[rev-vdW-DF2] clean rutile TiO2 (110) surface, ordered monolayer of the alcohol C8H18O (R-OH → RO* + H*, R = octyl, H* on a surface anion) (remark: not checked against measurements; sensitive to the slab's thickness; a small difference, which magnifies errors; at one density or more, protons moved, so the layer isn't quite the equation's product): reaction energy per added molecule (on going from 2.61 to 3.49 per nm², negative if favourable) = -2.1 eV, reaction energy per added molecule (on going from 3.49 to 5.23 per nm², negative if favourable) = -0.8 eV
[r2SCAN+rVV10 on rev-vdW-DF2 geometries] bare RuAl(110), ordered monolayer of the carboxylic acid C13H10O2 (R-COOH → RCOO* + ½ H2, R = biphenyl-4-yl) (remark: not checked against measurements; r2SCAN+rVV10's magnetism here may be an artefact; a small difference, which magnifies errors): reaction energy per added molecule (on going from 3.19 to 3.99 per nm², negative if favourable) = -2.6 eV